First-principles data

According to DFT (r2SCAN), NbCoNi [Cmcm] has an average spin moment per Co atom including induced moments of 1.45 Bohr magnetons.

According to DFT (r2SCAN), AlCo3Sc2 [R-3m] has an average spin moment per Co atom including induced moments of 1.21 Bohr magnetons.

According to r2SCAN+U, EuCoGe3 [I4mm] has an average spin moment per Eu atom including induced moments of 6.93 Bohr magnetons.

According to DFT (r2SCAN), pyrochlore Tc2Nd2O7 has an average spin moment per Tc atom including induced moments of 2.81 Bohr magnetons.

At the DFT (r2SCAN) level, BiSc2RuO8 [Cmmm] shows an average spin moment per Ru atom including induced moments of 1 Bohr magnetons.

According to DFT (r2SCAN), MnZn2Se3 [Cc] has an average spin moment per Mn atom including induced moments of 4.94 Bohr magnetons.

According to r2SCAN+U+rVV10, RbCo2CrCl8 [R-3] has an average spin moment per Co atom including induced moments of 3 Bohr magnetons and an average spin moment per Cr atom including induced moments of 3 Bohr magnetons.

According to DFT (r2SCAN), CoYSi [Pnma] has an average spin moment per Co atom including induced moments of 0.82 Bohr magnetons.